compound  symmetry  case  functional  remark  hole effective mass mh* harmonically averaged over directions [m_e]
ScCu₂InO₄  C2/m, monoclinic  (010) biaxial strain, ε∥ = -4.5%, ε⊥ = 0  LDA+U  doubtful  1.984